Simulation summary

crystal  case  functional  remark  nuclear quadrupole coupling constant C_Q of ¹⁷O [MHz]
amorphous InGaZnO4 with a low mass density of 5.53 g cm⁻³  O atom (bonded to 1 In, 1 Ga and 1 Zn; to 1 In, 1 Ga and 2 Zn without the defect; 2.67 Å from the defect) at an O vacancy holding one H (charge +1; as H on metal; the missing O was bonded to 1 In and 2 Zn; nearest metals Zn at 1.5 Å, Zn at 1.6 Å, In at 2.5 Å, Ga at 2.9 Å and Zn at 3.4 Å)  LAK on r²SCAN geometries  such values missed their lab check; a learned potential made the glass  3.48